Computed values

crystal  space group  case  theory  remark  CBM depth below vacuum [eV]  experiment
Y2Cu2O5  C2/m, #12  (010) facet, 3.9 Å film  DFT-r2SCAN  -  4.50  -
ZrS2  Fd-3m, #227  (001) facet, 10.3 Å film  DFT-r2SCAN  -  5.16  -
MgLuAlO4  R3m, #160  (11-20) facet, 6.7 Å film  DFT-PBEsol  -  2.25  -
Pb2Sn4S3Se3  P2/m, #10  (110) facet, 7.2 Å film  HSEsol  -  4.34  -
Na2ThP2  P-3m1  (11-20) surface, 10.9 Å film  r2SCAN+D4+SOC  -  2.55  -
KLiS  -  (100)-oriented film, about 13 Å thick  DFT-HSE06  -  1.30  -
Mo2STe3  C2/m, #12  two-dimensional crystal, 2 layers  rVV10  -  3.90  -
GeSb2Te4  -  two-dimensional crystal  DFT (LDA)  doubtful  5.08  -
cotunnite HfO2  -  (010) facet, 6.6 Å film  HISS+SOC  -  2.29  HfO2 (phase not stated): electron affinity 2.7 eV
Ca2MnI6  -  Cu dopant on a Mn site in a sheet, 1 in 4  DFT-HSE06  doubtful: the cell's symmetry or starting geometry may have kept it from a lower structure  5.85  -
SiSn  Fmmm, #69  (001) facet, 5.5 Å film, hydrogen-capped  r2SCAN+SOC  -  3.94  -
UO3  P212121  (100) surface, 5.2 Å film  DFT-HSE06  -  4.64  -